DFT results

When C on the N site (CN) in B1 aluminum nitride is calculated with r2SCAN, against HSE06's band edges, the depth of the deepest CTL from the closest band edge is 1.08 eV and the dopant acceptor level above the VBM is 1.08 eV.
When a Zn interstitial (Zn_i) in α-zirconium tungstate is calculated with r2SCAN, against HSE06's band edges, the depth of the deepest CTL from the closest band edge is 1.39 eV.